First-principles data

Task: estimate the HSE06 result for YBi15Nb16O64 (#1).
Answer: calculated bandgap energy 3.84 eV

Task: estimate the r2SCAN result for La2Ag2Zn15 (#166).
Answer: volume per atom 16.6 A^3/atom